Simulation summary

Q: What does r2SCAN+rVV10 give for PtMnH6 (space group R-3)?
A: The harmonic average of the effective mass of holes over crystal directions is 0.458 m_e and the maximum atom-resolved spin moment is 4.108 μ_B.